Computed values

DFT-PBEsol gives Ga3AlSb4 in P-4m2 a frequency of the lowest Γ-point optical mode (negative values denote imaginary frequencies) of 50.44 cm-1.
DFT-PBEsol gives WNi2Al in No. 225 (at a pressure of 4 GPa) a frequency of the lowest Γ-point optical mode (negative values denote imaginary frequencies) of 161.8 cm-1.
MS2 predicts that ordered Hf0.5Zr0.5O2 in No. 115 has a frequency of the lowest Γ-point optical mode (negative values denote imaginary frequencies) of 79.49 cm-1.
DFT-PBE predicts that TiMo in No. 65 has a frequency of the lowest Γ-point optical mode (negative values denote imaginary frequencies) of 164.3 cm-1.
CHGNet 0.3.0 (machine-learned potential) predicts that CuAu-I ordered In0.5Ga0.5As has a frequency of the lowest Γ-point optical mode (negative values denote imaginary frequencies) of 48.63 cm-1.
DFT-r2SCAN gives CuAu-type copper indium diselenide (-1% (001) biaxial strain) a frequency of the lowest Γ-point optical mode (negative values denote imaginary frequencies) of 39.71 cm-1.
PET-OMat-S (machine-learned potential) predicts that Zr2Ti2VN5 in No. 160 has a frequency of the lowest Γ-point optical mode (negative values denote imaginary frequencies) of 114.2 cm-1.
PET-OMat-S (machine-learned potential) gives ordered Hf0.5Zr0.5NiAl in No. 38 a frequency of the lowest Γ-point optical mode (negative values denote imaginary frequencies) of -40.28 cm-1.
DFT-PBEsol predicts that actinium dihydride in No. 225 (-1.5% [111] uniaxial strain) has a frequency of the lowest Γ-point optical mode (negative values denote imaginary frequencies) of 818.5 cm-1.
DFT (LDA) gives ordered CsCl0.5Br0.5 in No. 123 ((001) biaxial strain, ε_∥ = +3.6%, ε_⊥ = 0) a frequency of the lowest Γ-point optical mode (negative values denote imaginary frequencies) of 32.42 cm-1.
GFN1-xTB (tight binding) predicts that GeSi3 in Pmn21 has a frequency of the lowest Γ-point optical mode (negative values denote imaginary frequencies) of 64.31 cm-1.
DFT-PBEsol predicts that In2AlP2As in No. 8 (+2% [010] uniaxial strain) has a frequency of the lowest Γ-point optical mode (negative values denote imaginary frequencies) of 60.30 cm-1.